First-principles data

When ordered CuI0.5Cl0.5 [I-42d, tetragonal] is calculated with DFT-HSE06, the calculated band gap is 2.58 eV.